{"compound": "lanthanum gadolinium aluminum telluride (La2GdAl3Te6)", "space_group": "P1", "method": "DFT-PBEsol", "crystal density [g/cm^3]": 6.477, "⟨dNN⟩ [Å]": 2.850, "lattice constant a [Å]": 6.135, "lattice constant b [Å]": 7.588, "lattice parameter c [Å]": 7.589, "average distance between La and its 9 nearest neighbours [Å]": 3.240}
{"compound": "Zn2SeTe", "space_group": "P3m1", "method": "GAM", "volume [Å³ per atom]": 28.1}
{"compound": "LaZnAsO", "space_group": "R-3m", "method": "DFT (LDA)", "remark": "doubtful: it includes the strain energy of another functional's geometry", "E_form [eV atom⁻¹]": -1.94}
{"compound": "SnGe3SeTe3", "space_group": "Pm", "system": "-1.5% (001) biaxial strain", "method": "r2SCAN+rVV10", "(001) out-of-plane strain [%]": 0.595}